Computed values

crystal & case & functional & remark & result \\
\hline
I-doped CdTe (F-43m, 4.5×10²⁰ cm⁻³, 3.12% of Te sites substituted) & periodic neutral dopants, pristine r2SCAN+rVV10 cell & r²SCAN & not checked against measurements; rough, as the carriers share unlike valleys & mean lattice strain Δa/a on cell relaxation 0.351 %; dopant-induced linear strain normalized to dopant density 7.77 Å^3; theoretical Eg(strained) − Eg(unstrained) for the dopant-induced lattice strain alone -0.034 eV \\
InAlP2 (P-4m2) with C on 12.5% of the In sites (1.4×10²¹ cm⁻³) & ordered alloy, periodic array of neutral dopants, at the undoped r2SCAN lattice, site symmetry m & r²SCAN & not checked against measurements; another form is close in energy, and other methods may prefer it & mean lattice strain Δa/a on cell relaxation -1.247 %; relative change in lattice parameter c on relaxing the cell -1.438 %; basal-plane strain upon cell relaxation -1.152 %; dopant-induced linear strain normalized to dopant density -9.16 Å^3; theoretical Eg(strained) − Eg(unstrained) for the dopant-induced lattice strain alone -0.055 eV \\